{"compound": "tetragonal NbN (niobium nitride)", "space_group": "#109", "system": "-2.25% biaxial (001) strain at constant perpendicular cell length", "method": "r2SCAN meta-GGA", "energy relative to the unstrained structure [meV per atom]": 32.60, "average in-plane stress (tensile positive) [GPa]": -22.05}
{"compound": "rhombohedral Ag₃SBr (silver sulfide bromide)", "space_group": "#146", "method": "DFT-LDA", "volume per atom [Å^3/atom]": 20.5}